Calculated properties

Compound	System	Theory	Remark	Energy of the molecule beside the bond before it reacts (relative to the free gas and the empty glass) [eV]
borophosphosilicate glass with a 3:2:14 molar ratio of boron to phosphorus to silicon (model composition Si28B6P4O75)	reaction B-O + HCl → B-Cl + H-O of one molecule with one B-O bond, one site chosen for a low-lying TS, bond length 1.37 Å, attacked B neighbors: 3 O, leaving O neighbors: 1 B + 1 Si, B–O–Si angle: 118°	PBE0-D3(BJ) on r²SCAN+rVV10 geometries	not checked against measurements; the glass is a bond-switching model	-0.55